Simulation summary

GaRh2Ni5 [P4/mmm], face: (1 1 2), element: Rh by r²SCAN → γ_(112) for the most stable termination 1.83 J m-2, work function of the most stable (112) termination 4.82 eV, Rh fraction of the (112) surface in top view 25 %